| formula | space group | case | measured | theory | remark | result |
|---|---|---|---|---|---|---|
| MoPt$_3$ | Pmmn | - | - | vdW-DF | - | electronic density of states near the Fermi level (within about 0.2 eV) 0.777 states/eV per atom |
| Cs$_2$BaPb$_2$Te$_4$ | C2/m | [001], [010] shear strain component = +1.2% | - | HSE06 | - | calculated band gap E$_g$ 1.4 eV |
| PbSi$_5$ | Fmm2 | - | - | MACE-MPA-0 (machine-learned potential) | - | Hill-averaged shear modulus G$_H$ 15.33 GPa; Young's modulus E in the Hill approximation 42.03 GPa; Poisson's ratio ν$_H$ in the Hill approximation 0.371; speed of sound (longitudinal, polycrystalline) 4.401 km/s; polycrystalline shear wave velocity 1.996 km/s; θ$_D$ from the mean sound velocity 229.1 K |
| ordered Pt$_3$Al$_{0.5}$In$_{0.5}$ | P4/mmm | P4/mmm ordering, 67% unlike pairs | - | SG4 | - | average volume per atom 15 Å3/atom |
| CdI2-type hafnium diselenide | - | +4.5% strain applied along the [1$\bar{1}$00] axis | - | MACE-MPA-0+D3(BJ) (machine-learned potential) | - | total energy per atom referenced to zero strain 15.43 meV/atom; axial stress under uniaxial loading (tensile positive) 4.507 GPa |
| Ti3NbAl8 | Cm | - | - | rev-vdW-DF2 | doubtful: it includes the strain energy of another functional's geometry | formation enthalpy -0.4 eV per atom |
| Mg$_2$SrUO$_6$ | R$\bar{3}$ | - | - | PBEsol+U+D4 | - | average volume per atom 14 Å3/atom |
| W$_2$MnPd$_9$ | P4/mmm | - | - | r2SCAN | - | ρ 12.78 g/cm^3; mean nearest-neighbor separation 2.711 Å; a-axis lattice constant 3.897 Å; lattice parameter c 11.81 Å; ⟨d⟩ from the W site to its 12 NNs 2.752 Å |
| Li$_6$Si | R$\bar{3}$m | - | - | RPA@r2SCAN | - | formation enthalpy -0.1 eV per atom |
| ordered AlSb$_{0.875}$As$_{0.125}$ | Fmm2 | - | - | r2SCAN | doubtful | effective mass of electrons 0.29 m_0 |
| Au8Zn2Al | C2/m | -2% biaxial strain in the (100) plane | - | r2SCAN | - | a-axis lattice constant 14.94 Å; cell length b 4.046 Å; lattice parameter c 6.295 Å; ρ 15.68 g/cm^3; mean nearest-neighbor separation 2.659 Å; minimum first-shell distance around Al 2.646 Å |
| A15 V$_3$Pd | - | [110], [001] shear strain component = +2.4% | - | MEAM (force field) | - | total energy per atom referenced to zero strain 1.654 meV/atom; shear stress component 1.540 GPa |
| C$_4$Cl$_6$Ge$_2$O$_4$Ru | P2$_1$/c | under an applied pressure of 4 GPa | - | optPBE-vdW | - | calculated E$_g$^dir 3.147 eV |
| ordered Si$_{0.4}$Ge$_{0.6}$ | R3m | under an applied pressure of 3 GPa | - | HSE06 | - | a-axis lattice constant 3.898 Å; lattice parameter c 47.66 Å; ρ 4.354 g/cm^3; mean nearest-neighbor separation 2.371 Å; minimum first-shell distance around Ge 2.376 Å; maximum first-shell bond length around germanium 2.430 Å |
| Hf$_2$ZrSiO$_8$ | P$\bar{4}$2m | - | - | HSE06 | - | calculated E$_g$^dir 5.699 eV; optical transition energy (median) 11.37 eV |
| Ta5In2C3 | R-3m | - | - | PET-OMAD-S (machine-learned potential) | - | Hill-averaged shear modulus G$_H$ 95.16 GPa; Young's modulus E in the Hill approximation 243.6 GPa; stiffness matrix element C11 297.1 GPa; stiffness matrix element C12 96.49 GPa; stiffness matrix element C13 147.2 GPa; stiffness matrix element C33 291.6 GPa |
| ordered MnRu$_2$Sb$_{0.25}$As$_{0.75}$ | Pm$\bar{3}$m | -0.75% strain applied along the [001] axis | - | r2SCAN | - | magnetization M 1.0 Bohr magnetons per atom |
| ordered Sc$_2$MnFeSi$_{1.5}$Ge$_{0.5}$ | Pm | biaxial ε$_∥$ = +1.5%, (010) plane | - | r2SCAN | - | magnetization M 1.0 Bohr magnetons per atom |
| B2 lead sulfide | - | - | PbS (galena, Fm-3m): band gap 0.4 eV | mBEEF | - | calculated band gap E$_g$ 0.0 eV |
| Hf$_3$VN | Pm$\bar{3}$m | - | - | PBEsol | - | electronic density of states near the Fermi level (within about 0.2 eV) 0.759 states/eV per atom; Hill-averaged shear modulus G$_H$ 103.1 GPa; Young's modulus E in the Hill approximation 259.1 GPa; stiffness matrix element C11 311.6 GPa; stiffness matrix element C12 109.8 GPa; stiffness matrix element C44 104.6 GPa |
| Mg$_2$CuAlTe$_4$ | I$\bar{4}$2m | - | - | MACE-MPA-0 (machine-learned potential) | - | Hill-averaged shear modulus G$_H$ 15.64 GPa; Young's modulus E in the Hill approximation 41.86 GPa; stiffness matrix element C11 54.66 GPa; stiffness matrix element C12 34.88 GPa; stiffness matrix element C13 37.79 GPa; stiffness matrix element C33 59.27 GPa |
| MnP-type nickel monosilicide | - | [001], [100] shear strain component = +1.8% | - | HSE06 | - | electronic density of states near the Fermi level (within about 0.2 eV) 0.183 states/eV per atom |
| YFe$_2$NiGa$_4$ | R$\bar{3}$m | - | - | PBEsol | - | formation enthalpy -0.3 eV per atom |
| C$_7$H$_8$Se | P2$_1$ | under an applied pressure of 1 GPa | - | HSE06+D3(BJ) | - | average volume per atom 10 Å3/atom |